First-principles data

According to r2SCAN, Ac4Ni3Pt2Hf5Ge4As2F10 (No. 160) has a Debye sound velocity of 2.67 km s⁻¹, a maximum sound velocity over all directions of 4.78 km s⁻¹, a minimum sound velocity over all directions of 2.10 km s⁻¹, a polycrystalline acoustic impedance of 43.8 MRayl and a κ_min (Cahill, 300 K) of 0.72 W/m·K.

According to r2SCAN+rVV10, ScGaSb2 (R3m) has a ΔHf of -0.61 eV per atom.

According to r2SCAN+rVV10, InC (No. 27) has a magnetic moment per atom of 0.00 μB/atom.

At the r2SCAN level, a (100) slab of KBa3La4V8O24 (No. 123) shows a surface energy of 1.24 J/m2.

At the HSEsol level, LiIrP2 (No. 194) shows a computed bandgap of 0.27 eV.

At the r2SCAN level, Y2MgSnO6 (No. 14) shows a ΔHf of -3.10 eV per atom.

At the r2SCAN level, SrTiO (No. 164) shows a magnetic moment per atom of 0.00 μB/atom.

At the r2SCAN level, La2ScNiPt2C4 (No. 14) shows a magnetic moment per atom of 0.00 μB/atom.

According to r2SCAN, Al2TaO5 (P1) has a ΔHf of -3.10 eV per atom.

At the r2SCAN+U level, NiFe3O5F (No. 5) shows a rigidity modulus of 79 GPa and a modulus of elasticity of 208 GPa.

At the r2SCAN level, Nb2PdSn2 (No. 62) shows a computed bandgap of 0.00 eV.

According to r2SCAN+U, CrRh3O6 (P2/c) has a ΔHf of -1.33 eV per atom.